Ni2NbAl(111) surface (Fm-3m), spin polarization neglected by r2SCAN -> surface energy per unit area 2.22 J/m²
Sc4V23NiGe24(11-1) surface (C2), spin polarization neglected by PBEsol -> surface energy per unit area 2.05 J/m²
La2Sc3Ga4(11-1) surface (P21/c) by r²SCAN+rVV10 -> surface energy per unit area 1.37 J/m²
chalcopyrite copper gallium sulfide(110) surface by r²SCAN+rVV10 -> surface energy per unit area 0.70 J/m²
TiTaAlC(10-11) surface (P-3m1) by r2SCAN -> surface energy per unit area 2.40 J/m²
CaLa2TiO6(010) surface (P21/c) by r2SCAN -> surface energy per unit area 0.98 J/m²
Y2MgO (R-3m), (10-17) surface by r2SCAN -> surface energy per unit area 0.97 J/m²
Sr8AlHf7N16(100) surface (C2/m) by r2SCAN -> surface energy per unit area 0.76 J/m²
CaPtAl (Pnma), (102) surface by r2SCAN -> surface energy per unit area 1.06 J/m²
VMnFe4Si2 (R-3m), (01-15) surface by r2SCAN -> surface energy per unit area 2.57 J/m²
Mg (magnesium) (P4132), (211) slab by r²SCAN+rVV10 -> surface energy per unit area 0.81 J/m²; vs experiment: Mg (P63/mmc): mean surface energy = 0.79 J/m²
Sr2RuNbO6(001) surface (P21/c) by r2SCAN -> surface energy per unit area 1.32 J/m²
pyrite-type MgSe2(100) surface by r2SCAN -> surface energy per unit area 0.39 J/m²
Sc6O (P-31m), (0001) surface by PBEsol -> surface energy per unit area 1.45 J/m²
FeCo6(40-1) surface (C2/m) by r2SCAN -> surface energy per unit area 2.50 J/m²
Fe14AlGe(010) surface (Cmmm) by r2SCAN -> surface energy per unit area 2.31 J/m²
MnAl2Si (P42/mnm), (212) surface, no spin by r2SCAN (remark: may be polar) -> surface energy per unit area 1.88 J/m²
GaAl31Sb16P16(101) surface (C2) by r2SCAN -> surface energy per unit area 0.79 J/m²
Mn3Pd7(100) surface (C2/m) by r2SCAN -> surface energy per unit area 1.70 J/m²
Sc2PdAl(110) surface (P4/mmm) by r2SCAN -> surface energy per unit area 1.42 J/m²
Ba2F5(0001) surface (R-3m) by r²SCAN+rVV10 -> surface energy per unit area 0.36 J/m²
NaTbO2(10-14) surface (R-3m) by r2SCAN -> surface energy per unit area 0.82 J/m²
Ni2Ta9S6(51-60) surface (P-62m), spin polarization neglected by r2SCAN (remark: perhaps lowered by a distortion) -> surface energy per unit area 1.49 J/m²
Au2Ga2Te3Se(110) surface (C2) by r²SCAN+rVV10 -> surface energy per unit area 0.31 J/m²
NiAs-type AlP (P63/mmc), (11-20) surface by r2SCAN -> surface energy per unit area 0.78 J/m²
Eu2Zn2As3 (C2/m), (001) surface by r²SCAN+rVV10 -> surface energy per unit area 0.75 J/m²
Pb2V3O9(001) surface (Cc) by r²SCAN+U -> surface energy per unit area 0.59 J/m²
zincblende magnesium sulfide(110) surface by r2SCAN -> surface energy per unit area 0.67 J/m²
KPbVO4(111) surface (Pnma) by r2SCAN -> surface energy per unit area 0.39 J/m²
Pb15CdTe16(100) surface (Im-3m) by r2SCAN (remark: may be polar) -> surface energy per unit area 0.28 J/m²
Ti8Si(301) surface (I4/mmm) by r2SCAN -> surface energy per unit area 2.03 J/m²
PbMg8Hg3Se12(10-1) surface (P1) by r2SCAN -> surface energy per unit area 0.33 J/m²